Relaxed structures from a DFT study of interstitial H at the As core of the 90° Shockley partial in AlAs (F-43m)

They can include metastable forms and reference structures, such as a clean host or a free molecule. Learned potentials proposed many of the starting structures, and made any amorphous part.

The defect in the dipole's cell (Al288As288H, charge +1, net moment 2 μB), relaxed in r2SCAN:
577
Lattice="19.6482 -19.728 0.0167 22.0094 19.728 -0.0284 0 0 16.0645" pbc="T T T"
As 20.44 -16.862 0.024
Al 22.731 -16.029 0.025
As 15.682 -13.572 0.021
As 22.63 -13.57 0.012
Al 18.004 -12.747 0.018
As 10.989 -10.287 0.026
As 17.976 -10.279 0.008
Al 29.498 -6.258 0.006
Al 8.618 -6.139 0.019
As 8.536 -3.67 0.022
As 36.246 -3.738 0.04
Al 3.821 -2.872 0.02
As 38.224 -0.425 -0.004
Al 1.12 0.411 0.029
As 35.475 2.82 0.026
Al 37.793 3.687 0.007
As 30.657 6.088 0.027
As 16.741 6.195 -0.007
As 23.635 6.169 -0.011
Al 32.995 6.945 0.014
Al 19.046 7.007 -0.011
Al 25.971 6.979 -0.004
As 26.003 9.445 -0.003
As 19.062 9.457 -0.002
Al 14.458 10.242 0.014
Al 21.367 10.285 -0.008
Al 28.332 10.266 0.01
As 21.324 12.742 -0.006
As 28.308 12.738 -0.002
Al 16.705 13.541 0.01
Al 23.633 13.563 -0.008
As 23.522 16.021 -0.013
Al 18.867 16.849 -0.002
Al 31.834 -3.096 0.141
As 3.464 -0.424 0.088
Al 35.859 0.348 0.093
Al 7.993 0.427 0.066
Al 30.652 3.596 0.074
As 14.425 12.683 0.053
Al 14.067 0.637 0.154
As 31.808 -0.649 0.274
Al 11.523 0.646 1.526
As 12.251 -3.611 1.869
Al 24.362 0.423 1.921
As 10.964 2.982 1.934
As 16.986 -16.856 2.034
Al 19.291 -16.026 2.033
As 19.177 -13.566 2.023
As 26.066 -13.523 1.993
Al 14.479 -12.781 2.03
Al 21.483 -12.743 2.019
As 14.476 -10.294 2.018
As 21.448 -10.283 2.01
As 28.338 -10.267 1.988
Al 16.811 -9.464 2.017
Al 23.751 -9.452 2.007
Al 30.654 -9.506 1.998
Al 9.827 -9.426 2.036
As 30.647 -7.078 1.997
As 16.854 -6.989 2.015
As 23.778 -6.996 2
As 9.838 -6.928 2.025
Al 19.192 -6.173 2.006
Al 26.086 -6.188 1.995
Al 12.186 -6.103 1.958
As 5.044 -3.677 2.034
As 19.324 -3.706 2.004
As 26.178 -3.728 1.986
Al 14.676 -2.859 1.972
Al 21.666 -2.867 1.989
Al 28.483 -2.924 1.996
As 28.789 -0.464 1.974
As 34.631 -0.46 2.024
As 15.185 -0.43 2.036
As 22.004 -0.415 1.97
Al 17.502 0.423 1.99
Al 39.348 0.415 2
As 4.234 2.865 2.01
As 17.752 2.874 1.992
As 24.69 2.871 1.977
Al 34.229 3.553 2.044
Al 20.068 3.712 1.989
Al 27.069 3.663 1.984
Al 6.485 3.762 1.975
Al 13.237 3.828 1.992
As 27.142 6.136 1.997
As 34.155 6.061 2.015
As 20.173 6.168 1.996
As 13.296 6.25 1.996
Al 29.493 6.936 2.038
Al 8.707 7.028 1.954
Al 15.607 7.008 2.003
Al 22.488 7.001 1.996
As 15.612 9.446 2.016
As 29.515 9.427 2.017
As 22.522 9.461 2.001
Al 17.909 10.273 2.005
Al 24.842 10.285 2.002
As 17.866 12.723 2.009
As 24.815 12.75 2.002
Al 20.158 13.557 2.003
Al 27.136 13.584 2.007
As 20.044 16.01 1.996
Al 22.331 16.846 1.994
As 22.029 19.301 2.004
Al 32.93 -6.245 2.089
Al 7.364 -2.804 2.062
Al 35.146 -2.832 2.057
Al 4.667 0.423 2.066
As 31.791 2.746 2.122
As 32.909 -3.806 2.188
As 7.065 -0.348 2.185
Al 31.127 0.363 2.389
As 11.816 -0.424 3.731
Al 11.178 -2.814 3.932
Al 27.664 0.411 3.911
Al 35.901 0.377 3.886
As 20.454 -16.858 4.04
Al 22.748 -16.029 4.04
As 15.691 -13.569 4.032
As 22.634 -13.572 4.027
Al 18.011 -12.745 4.029
Al 24.925 -12.739 4.017
As 10.99 -10.292 4.038
As 17.982 -10.281 4.021
As 24.885 -10.29 4.011
Al 20.301 -9.461 4.017
Al 27.185 -9.487 3.999
Al 13.316 -9.428 4.018
As 27.183 -7.052 4.001
As 20.338 -6.999 4.011
As 13.338 -6.933 3.995
Al 29.5 -6.331 4.002
Al 22.653 -6.167 4.006
Al 15.694 -6.143 4.017
Al 8.682 -6.038 4.036
As 29.494 -3.917 3.978
As 15.795 -3.666 4.019
As 22.774 -3.707 3.999
As 36.289 -3.747 4.033
As 8.71 -3.514 4.043
Al 3.805 -2.878 4.034
Al 18.18 -2.869 4.006
Al 25.093 -2.883 3.991
As 3.493 -0.421 4.042
As 18.531 -0.418 4.035
As 25.362 -0.427 3.975
As 38.256 -0.421 4.01
Al 1.156 0.417 4.023
Al 14.086 0.428 4.035
Al 20.89 0.424 3.995
As 28.21 2.831 4.02
As 35.494 2.835 4.035
As 14.329 2.882 3.967
As 21.194 2.875 3.995
As 7.561 3.009 4.009
Al 16.632 3.709 3.995
Al 23.534 3.709 3.986
Al 37.807 3.695 4.01
Al 9.84 3.818 3.974
As 16.723 6.16 4.006
As 23.644 6.172 3.998
As 9.856 6.251 3.957
Al 32.996 6.939 4.021
Al 12.153 7.04 3.999
Al 19.03 6.988 4.003
Al 25.979 6.992 4
As 19.054 9.441 4.007
As 12.153 9.468 4.004
As 26.022 9.466 4.006
Al 14.465 10.24 4.026
Al 21.359 10.275 4.008
Al 28.355 10.302 4.016
As 21.32 12.732 4.009
As 28.36 12.793 4.009
Al 16.723 13.535 4.021
Al 23.627 13.557 4.008
As 23.512 16.015 4.004
Al 18.899 16.852 4.01
Al 30.639 3.588 4.118
As 30.653 6.081 4.068
As 14.446 12.673 4.054
Al 31.716 -3.042 4.202
Al 8.045 0.614 4.286
As 31.223 -0.629 4.739
Al 10.369 0.64 5.38
As 28.902 -0.619 5.75
As 34.891 -0.463 5.94
As 10.978 2.959 5.938
Al 19.292 -16.027 6.05
As 19.175 -13.567 6.04
As 26.066 -13.521 6.04
Al 14.517 -12.738 6.037
Al 21.483 -12.746 6.035
As 14.493 -10.265 6.023
As 21.446 -10.286 6.027
As 28.34 -10.265 6.01
Al 16.824 -9.452 6.026
Al 23.75 -9.457 6.017
Al 30.649 -9.487 6.03
Al 9.828 -9.426 6.043
As 30.646 -7.054 6.032
As 16.863 -6.984 6.015
As 23.774 -7.003 6.014
As 9.84 -6.928 6.041
Al 19.198 -6.17 6.016
Al 26.085 -6.209 6.01
Al 12.185 -6.097 6.021
As 26.162 -3.758 6.002
As 5.019 -3.708 6.034
As 19.326 -3.708 6.006
As 12.246 -3.6 6.02
Al 28.478 -3.034 5.976
Al 21.665 -2.869 6.006
Al 35.152 -2.925 6.031
Al 7.328 -2.829 6.038
As 21.988 -0.417 6.005
Al 17.393 0.425 6.048
Al 24.312 0.442 5.987
Al 39.383 0.425 6.001
As 4.227 2.871 6.041
As 17.735 2.868 6.007
As 24.667 2.887 6.003
Al 20.06 3.704 6.003
Al 27.029 3.705 5.997
Al 34.305 3.679 6.047
Al 6.486 3.763 6.041
Al 13.25 3.767 5.959
As 34.202 6.148 6.031
As 13.293 6.203 5.991
As 20.168 6.162 6.01
As 27.128 6.167 6.017
Al 8.71 7.024 5.979
Al 15.597 6.996 6.012
Al 22.487 6.992 6.007
Al 29.479 6.965 6.048
As 15.61 9.437 6.03
As 29.51 9.448 6.03
As 22.518 9.452 6.014
Al 17.911 10.256 6.017
Al 24.838 10.273 6.015
As 17.877 12.703 6.018
As 24.805 12.735 6.015
Al 20.166 13.554 6.02
Al 27.125 13.561 6.013
As 20.059 16.01 6.017
Al 22.346 16.851 6.019
As 22.076 19.312 6.019
As 16.981 -16.853 6.052
Al 32.95 -6.279 6.082
As 32.924 -3.843 6.146
Al 14.654 -2.839 6.05
As 6.808 -0.418 6.144
As 15.001 -0.381 6.141
Al 4.516 0.414 6.096
As 31.964 2.817 6.145
Al 32.653 0.438 6.426
As 10.355 -0.397 7.699
Al 10.861 -2.823 7.948
As 25.529 -0.415 7.923
Al 27.921 0.42 7.856
Al 35.983 0.385 7.93
Al 9.872 3.796 7.943
As 22.637 -13.562 8.045
Al 18.009 -12.742 8.049
Al 24.92 -12.696 8.034
As 17.979 -10.276 8.039
As 24.898 -10.249 8.027
Al 20.3 -9.456 8.034
Al 13.323 -9.45 8.035
Al 27.206 -9.447 8.016
As 13.364 -6.971 8.01
As 20.337 -6.991 8.028
As 27.229 -6.997 8.019
Al 15.712 -6.169 8.027
Al 22.657 -6.163 8.022
Al 29.541 -6.212 8.033
As 36.286 -3.789 8.029
As 15.842 -3.704 8.02
As 22.784 -3.698 8.012
As 29.611 -3.749 8.022
Al 18.204 -2.882 8.02
Al 25.109 -2.863 7.998
As 18.555 -0.433 8.012
As 38.297 -0.435 8.015
Al 20.879 0.428 8.002
As 7.637 2.886 8.024
As 21.186 2.878 8.014
As 28.239 2.858 7.978
As 14.355 3.031 8.009
Al 23.523 3.717 8.01
Al 37.812 3.699 8.037
Al 16.678 3.757 8.016
As 9.856 6.228 7.981
As 16.741 6.196 8.021
As 23.632 6.174 8.021
Al 12.159 7.004 8.001
Al 19.046 7.006 8.021
Al 25.966 6.987 8.027
Al 32.993 6.953 8.036
As 12.158 9.434 8.008
As 19.062 9.456 8.029
As 26.001 9.452 8.029
Al 14.462 10.232 8.042
Al 21.368 10.281 8.026
Al 28.331 10.27 8.039
As 21.328 12.737 8.03
As 28.307 12.741 8.029
Al 16.727 13.495 8.025
Al 23.636 13.56 8.027
As 23.528 16.018 8.027
Al 18.897 16.83 8.025
As 20.449 -16.857 8.062
Al 22.739 -16.023 8.06
As 15.685 -13.565 8.052
As 10.989 -10.281 8.056
Al 8.618 -6.137 8.051
As 8.536 -3.668 8.055
Al 3.826 -2.874 8.058
As 3.482 -0.424 8.133
Al 1.145 0.417 8.084
Al 7.992 0.428 8.1
As 35.489 2.824 8.056
Al 30.645 3.621 8.093
As 30.652 6.106 8.055
As 14.435 12.671 8.079
Al 31.934 -3.02 8.214
Al 14.067 0.636 8.186
As 32.495 -0.615 8.723
Al 11.523 0.644 9.558
As 34.771 -0.613 9.82
As 12.251 -3.609 9.901
As 28.811 -0.475 9.908
Al 24.359 0.429 9.943
As 26.066 -13.523 10.026
As 14.475 -10.292 10.049
As 21.451 -10.28 10.041
As 28.335 -10.269 10.02
Al 16.811 -9.464 10.049
Al 30.651 -9.517 10.027
Al 23.755 -9.449 10.037
As 30.643 -7.089 10.028
As 16.854 -6.989 10.046
As 23.784 -6.992 10.028
Al 19.191 -6.172 10.037
Al 26.094 -6.183 10.022
Al 12.187 -6.101 9.99
As 19.324 -3.705 10.035
As 26.187 -3.722 10.008
Al 14.676 -2.858 10.005
Al 21.665 -2.865 10.017
Al 28.496 -2.935 10.013
As 22.003 -0.413 9.998
Al 17.5 0.425 10.025
Al 39.343 0.426 10.04
As 4.237 2.865 10.046
As 17.751 2.876 10.024
As 24.687 2.877 10.006
As 10.963 2.981 9.966
Al 20.067 3.715 10.024
Al 27.061 3.676 10.012
Al 6.487 3.762 10.008
Al 13.237 3.826 10.024
As 27.139 6.145 10.028
As 34.15 6.07 10.039
As 13.296 6.247 10.028
As 20.171 6.171 10.031
Al 8.706 7.025 9.986
Al 15.609 7.002 10.034
Al 22.488 7.002 10.032
As 15.615 9.437 10.046
As 29.513 9.438 10.047
As 22.521 9.461 10.037
Al 17.911 10.265 10.041
Al 24.842 10.285 10.039
As 17.869 12.715 10.048
As 24.815 12.75 10.04
Al 20.162 13.55 10.039
Al 27.137 13.582 10.042
As 20.047 16.006 10.037
Al 22.334 16.845 10.033
As 22.021 19.301 10.047
As 16.99 -16.85 10.068
Al 19.3 -16.021 10.069
As 19.178 -13.563 10.056
Al 14.48 -12.778 10.059
Al 21.486 -12.74 10.051
Al 9.827 -9.422 10.067
As 9.838 -6.925 10.057
Al 32.937 -6.311 10.129
As 5.046 -3.678 10.072
Al 35.155 -3.043 10.053
Al 7.366 -2.804 10.097
As 15.184 -0.429 10.07
Al 4.673 0.423 10.11
As 31.762 2.777 10.149
Al 34.205 3.57 10.055
Al 29.487 6.951 10.066
As 7.07 -0.349 10.223
As 32.896 -3.881 10.25
Al 31.051 0.404 10.407
As 11.816 -0.424 11.764
Al 27.686 0.413 11.876
Al 24.923 -12.741 12.049
As 24.881 -10.292 12.043
Al 20.298 -9.464 12.048
Al 27.181 -9.492 12.032
As 27.177 -7.056 12.031
As 20.337 -7.001 12.04
As 13.339 -6.931 12.027
Al 29.495 -6.343 12.034
Al 22.653 -6.167 12.034
Al 15.695 -6.142 12.05
As 29.482 -3.928 12.003
As 22.775 -3.707 12.024
Al 18.182 -2.868 12.038
Al 25.095 -2.881 12.013
Al 11.179 -2.814 11.965
As 25.38 -0.424 11.985
As 38.132 -0.427 11.983
Al 20.895 0.424 12.029
Al 35.751 0.405 11.982
As 28.21 2.834 12.039
As 14.329 2.883 12
As 21.195 2.875 12.028
As 7.562 3.007 12.041
Al 16.632 3.71 12.03
Al 23.535 3.708 12.02
Al 37.8 3.687 12.037
Al 9.84 3.815 12.007
As 9.855 6.247 11.988
As 16.723 6.16 12.041
As 23.645 6.171 12.033
Al 12.152 7.034 12.031
Al 19.029 6.99 12.04
Al 25.981 6.99 12.037
As 19.051 9.444 12.049
As 12.15 9.46 12.035
As 26.023 9.463 12.042
Al 21.358 10.276 12.045
As 21.317 12.733 12.049
As 28.362 12.792 12.044
Al 23.625 13.557 12.045
As 23.509 16.015 12.043
Al 18.88 16.847 12.036
As 20.454 -16.859 12.076
Al 22.748 -16.029 12.074
As 15.679 -13.577 12.064
As 22.632 -13.573 12.059
Al 18.004 -12.751 12.061
As 10.991 -10.289 12.069
As 17.978 -10.286 12.053
Al 13.317 -9.426 12.05
Al 8.683 -6.039 12.071
As 36.275 -3.762 12.095
As 15.796 -3.665 12.051
As 8.712 -3.515 12.077
Al 3.803 -2.878 12.07
As 3.483 -0.422 12.08
As 18.535 -0.417 12.068
Al 1.142 0.415 12.066
Al 14.085 0.428 12.069
As 35.457 2.85 12.05
Al 30.626 3.626 12.145
As 30.646 6.107 12.096
Al 32.994 6.944 12.053
Al 14.467 10.213 12.062
Al 28.355 10.302 12.052
As 14.45 12.64 12.097
Al 16.72 13.513 12.065
Al 31.698 -3.05 12.237
Al 8.048 0.614 12.323
As 31.16 -0.63 12.681
Al 10.371 0.64 13.416
As 28.849 -0.632 13.748
As 28.334 -10.273 14.042
Al 23.743 -9.464 14.048
As 16.864 -6.985 14.047
As 23.763 -7.01 14.044
Al 19.199 -6.171 14.047
Al 26.072 -6.218 14.04
As 26.139 -3.766 14.029
As 19.33 -3.708 14.037
Al 28.455 -3.058 14.003
Al 21.671 -2.87 14.035
As 34.84 -0.461 14.044
As 22.005 -0.419 14.033
Al 24.335 0.436 14.014
Al 39.28 0.411 14.026
As 17.736 2.868 14.041
As 24.672 2.881 14.035
As 10.979 2.959 13.971
Al 20.062 3.703 14.037
Al 27.037 3.688 14.034
Al 13.251 3.768 13.992
As 13.292 6.204 14.025
As 20.169 6.161 14.044
Al 8.708 7.018 14.01
Al 15.598 6.993 14.049
Al 22.488 6.99 14.042
As 22.519 9.45 14.049
Al 24.839 10.271 14.049
As 24.806 12.733 14.048
Al 27.125 13.559 14.047
Al 22.326 16.856 14.048
As 22.005 19.313 14.035
As 16.962 -16.859 14.078
Al 19.279 -16.036 14.079
As 19.165 -13.574 14.072
As 26.063 -13.524 14.072
Al 21.475 -12.752 14.067
Al 14.516 -12.739 14.074
As 14.493 -10.265 14.056
As 21.439 -10.292 14.059
Al 16.824 -9.453 14.059
Al 30.644 -9.497 14.061
Al 9.829 -9.429 14.078
As 30.631 -7.067 14.066
As 9.841 -6.931 14.074
Al 32.938 -6.302 14.11
Al 12.187 -6.097 14.054
As 5.019 -3.71 14.067
As 12.248 -3.6 14.053
Al 35.113 -2.925 14.091
Al 7.328 -2.83 14.071
Al 14.655 -2.839 14.083
Al 4.515 0.413 14.127
Al 17.396 0.424 14.081
As 31.948 2.844 14.149
As 4.227 2.869 14.074
Al 34.288 3.686 14.095
Al 6.486 3.76 14.073
As 27.133 6.154 14.051
As 34.201 6.153 14.063
Al 29.479 6.964 14.091
As 15.61 9.433 14.073
As 29.511 9.447 14.066
Al 17.906 10.266 14.058
As 17.866 12.716 14.073
Al 20.155 13.563 14.054
As 20.036 16.023 14.052
As 32.898 -3.872 14.166
As 6.807 -0.42 14.177
As 15.003 -0.38 14.174
Al 32.588 0.456 14.32
H 30.407 -0.607 15.73
As 10.355 -0.398 15.732
Al 27.925 0.391 15.936
Al 27.19 -9.47 16.049
As 13.365 -6.973 16.042
As 22.78 -3.702 16.047
Al 25.106 -2.872 16.038
Al 10.861 -2.824 15.98
As 18.562 -0.435 16.042
As 25.529 -0.426 15.966
Al 20.89 0.424 16.032
As 28.246 2.835 16.016
As 21.19 2.874 16.045
As 14.355 3.032 16.043
Al 23.528 3.711 16.044
Al 9.872 3.797 15.976
As 9.856 6.229 16.014
Al 12.159 7.007 16.034
As 12.156 9.438 16.042
Al 24.912 -12.707 16.066
As 24.884 -10.263 16.06
Al 13.323 -9.452 16.069
Al 20.297 -9.46 16.068
As 20.334 -6.995 16.061
As 27.193 -7.028 16.052
Al 15.713 -6.17 16.06
Al 22.653 -6.166 16.055
As 29.529 -3.82 16.057
As 15.845 -3.705 16.052
Al 18.208 -2.883 16.051
As 7.637 2.885 16.056
Al 16.679 3.757 16.05
